Simulation summary

glassy In2O3, In atom (bonded to 6 O; 3.50 Å from the defect) at interstitial H (charge -1; as H on metal; nearest metals In at 1.9 Å, In at 2.8 Å, In at 2.8 Å, In at 3.1 Å and In at 3.5 Å) by LAK on r²SCAN geometries (remark: such values missed their lab check, which had only other elements; a learned potential made the glass; usually not the lowest form at this charge) => ¹¹⁵In NMR quadrupolar coupling parameter C_Q 128 MHz
non-crystalline In–Ga–Zn oxide with [In]:[Ga]:[Zn] = 5:1:6, In atom (bonded to 6 O; 3.83 Å from the defect) at interstitial H (charge -1; as H on metal; nearest metals Zn at 1.7 Å, In at 1.9 Å, Zn at 2.2 Å, Zn at 3.3 Å and In at 3.5 Å) by LAK on r²SCAN geometries (remark: such values missed their lab check, which had only other elements; a learned potential made the glass; usually not the lowest form at this charge) => ¹¹⁵In NMR quadrupolar coupling parameter C_Q -201 MHz
amorphous oxide of In and Ga in the atomic ratio 2:1, In atom (bonded to 5 O at 2.10 to 2.17 Å), pristine, quenched model 4 by HSE06 on r²SCAN geometries (remark: such values missed their lab check, which had only other elements; a learned potential made the glass; the sign means little, as η is near 1) => ¹¹⁵In NMR quadrupolar coupling parameter C_Q -210 MHz
amorphous In-Zn oxide (In:Zn = 2:1), In atom (bonded to 5 O; to 6 O without the defect; 2.67 Å from the defect) at an O vacancy (charge +2; the missing O was bonded to 2 In and 2 Zn; nearest metals Zn at 2.1 Å, In at 2.4 Å, Zn at 2.5 Å, In at 2.7 Å and In at 3.2 Å) by HSE06 on r²SCAN geometries (remark: such values missed their lab check, which had only other elements; a learned potential made the glass; the sign means little, as η is near 1) => ¹¹⁵In NMR quadrupolar coupling parameter C_Q 165 MHz